{"formula": "gas-phase reaction MoOF4 + SiH(OSiH3)3 → Mo(Si(OSiH3)3)(OH)F4", "case": "second reactant: a molecular model of a hydride; surface modeled: silica", "xc": "transition-state theory with Eckart tunneling on PW6B95-D3(BJ)//ωB97X-D3(BJ)", "remark": "not checked against measurements", "log10 rate constant (cm3 molecule-1 s-1, 100 °C, high-P limit)": -43.7, "log10 rate constant (cm3 molecule-1 s-1, 200 °C, high-P limit)": -37.8, "log10 rate constant (cm3 molecule-1 s-1, 300 °C, high-P limit)": -33.8, "log10 rate constant (cm3 molecule-1 s-1, 400 °C, high-P limit)": -31.0}
{"formula": "gas-phase reaction NH3 + SiH(OSiH3)3 → H2 + Si(NH2)(OSiH3)3", "case": "second reactant: a molecular model of a hydride; surface modeled: silica", "xc": "transition-state theory with Eckart tunneling on CCSD(T)//ωB97X-D3(BJ)", "remark": "not checked against measurements", "log10 rate constant (cm3 molecule-1 s-1, 100 °C, high-P limit)": -35.7, "log10 rate constant (cm3 molecule-1 s-1, 200 °C, high-P limit)": -31.1, "log10 rate constant (cm3 molecule-1 s-1, 300 °C, high-P limit)": -28.0, "log10 rate constant (cm3 molecule-1 s-1, 400 °C, high-P limit)": -25.8}